Task: estimate the r²SCAN+rVV10 result for a surface Al atom (bonded to 3 O, and to O of the adsorbate; 0.3 Å above the adsorbate-free surface's top heavy atom; one of 2 alike) beside intact adsorbed CoCp(CO)2 on clean α-Al₂O₃(0001) slab (coverage 0.73 per nm²).
Answer: smallest bond length d(Al–O) 1.70 angstrom, maximum Al–O bond length 1.71 angstrom and Al–O bond length to the adsorbate 2.01 angstrom